Computed values

Task: estimate the r²SCAN+rVV10 result for the etch step (*O)2SiF2 + HCOOH(g) → (*O)SiF2(OCHO) + *OH (HCOOH breaking the Si-O back bond) on α-quartz SiO2(0001) with 9.7 Q2 silanols (OH groups) per nm² (1.44 nm² supercell) (remark: not checked against measurements).
Answer: adsorption energy before reaction (negative if bound) -0.78 eV, reaction energy (from the separated reactants to the product) 0.57 eV and reaction energy (from the separated reactants to the product, at the best site found) 0.05 eV

Task: estimate the r²SCAN+rVV10 result for the etch step (*Si)2(*SiH)SiF + HCl(g) → (*Si)(*SiH)SiClF + *SiH (HCl breaking the Si-Si back bond) on Si(100)-(2×1):H with one H on each dimer atom (1.18 nm² supercell) (remark: not checked against measurements).
Answer: adsorption energy before reaction (negative if bound) -0.26 eV and reaction energy (from the separated reactants to the product) -0.46 eV

Task: estimate the RPBE//r²SCAN+rVV10 result for the reaction SiH4(g) → SiH3* + H* (dissociative adsorption) at the two atoms of one dimer (bare Ge and bare Ge) on clean Ge(001)-2×1, strained by +1.5% in its plane (2.64 nm² cell) (remark: not checked against measurements).
Answer: adsorption energy before reaction (negative if bound) 0.19 eV and reaction energy (from the separated reactants to the product) -0.85 eV

Task: estimate the ωB97M-V//r²SCAN+rVV10 result for the ligand transfer Cl* + CF3COOH → CF3COO* + HCl, which hands CF3COO to a top Ni atom (originally bonded to 5 Cl) on NiCl2(10-14) (1.44 nm² cell) (remark: not checked against measurements).
Answer: adsorption energy before reaction (negative if bound) -0.93 eV, reaction energy (from the separated reactants to the separated products) 0.50 eV, reaction energy (from the separated reactants to the adsorbed products, before desorption) -0.05 eV, desorption energy of the gaseous product 0.56 eV and reaction energy (from the separated reactants to the separated products, in the surface's lowest form found) 0.26 eV

Task: estimate the HSE06-D3(BJ)//r²SCAN+rVV10 with a ωB97M-V cluster correction result for the etch step (*N)2(*NH)HfF + H2O(g) → (*N)2HfF(OH)···*NH2 (H2O adding across the Hf-N back bond (to *NH); Hf in place of the reacting Si atom; the site also has a dative bond to *NH) on NH2/NH-terminated β-Si3N4(0001) (6.0 NH2/nm², 6.0 NH/nm²) (cell area 1.50 nm²) (remark: not checked against measurements).
Answer: adsorption energy before reaction (negative if bound) -0.74 eV and reaction energy (from the separated reactants to the product) -1.05 eV

Task: estimate the HSE06-D3(BJ)//r²SCAN+rVV10 result for the reaction Si3H8(g) + H* → SiH3* + Si2H6(g) (exchange with a surface group; the molecule's Si atom gives one of its own H atoms to the leaving group, and takes the surface's) at a surface Si atom on H-covered Si(001)-2×1, with one P atom just under the site (2.36 nm² supercell) (remark: not checked against measurements; its electronic state is in doubt).
Answer: adsorption energy before reaction (negative if bound) -0.67 eV

Q: What does rev-vdW-DF2//r²SCAN+rVV10 give for the etch step (*Ge)(*Si)SiF2 + HF(g) → (*Si)SiF3 + *GeH (HF breaking the Si-Ge back bond; once the site has reacted with 1 HF) on Si0.5Ge0.5(100)-(2×1), with one H on each dimer atom (at a site where one Si atom starts bonded to F at 1.60, F at 1.60, Si at 2.35, Ge at 2.38 Å, 1.22 nm² cell) (remark: not checked against measurements; one random arrangement of the alloy)?
A: The adsorption energy before reaction (negative if bound) is -0.15 eV and the reaction energy (from the separated reactants to the product) is -0.90 eV.

Task: estimate the ωB97M-V//r²SCAN+rVV10 result for the reaction SiHCl(g) → SiHCl* (addition to dangling bonds; the Si atom bridges the two sites) at two neighbouring top atoms (bare C and bare C) on otherwise H-covered 4H-SiC(000-1) (0.98 nm² cell) (remark: not checked against measurements; one of the step's bonds has already formed).
Answer: adsorption energy before reaction (negative if bound) -3.05 eV